Calculations on the (111) intrinsic stacking fault in InP (space group F-43m, no. 216) (under 3% compressive strain along the plane's normal, counting the work against that constant stress, repeated every 46 Å) with HSE06 on r2SCAN geometries (remark: not checked against measurements) yield a calculated reference band gap, defect-free bulk of 1.378 eV. Calculations on the intrinsic I1 fault on the (0001) plane in InAs (space group P6_3mc, no. 186) (repeated every 53 Å) with HSE06 on r2SCAN geometries yield a calculated reference band gap, defect-free bulk of 0.395 eV.